DFT results

As measured, unstrained GaAs (zincblende, F-43m) has a band gap of 1.5 eV. Within HSE, zinc blende gallium monoarsenide in F-43m, #216 (+2.4% [111] uniaxial strain) is found to have a calculated smallest valence-to-conduction band gap at the same k-point of 1.156 eV, an energy relative to the unstrained structure of 5.514 meV/atom and a uniaxial stress (tension positive) of 3.307 GPa.
1T-silicon ditelluride (+2% [11-20] uniaxial strain, lateral dimensions fixed) was studied in BEEF-vdW, where its frequency of the lowest Γ-point optical mode (negative values denote imaginary frequencies) equals 74.04 cm^-1.
Experiment gives unstrained SrHfO3 (cubic perovskite, Pm-3m) a band gap of 6.1 eV. Within TPSSh, rhombohedral strontium hafnium oxide (SrHfO3) in R-3, #148 ((0001) biaxial strain, ε = +2%) is found to have a calculated VBM–CBM gap of 5.47 eV.
tetragonal CaPd5Si in P4/mmm, #123 was studied in SCAN (remark: doubtful: it includes the strain energy of another functional's geometry), where its enthalpy of formation equals -0.67 eV/atom.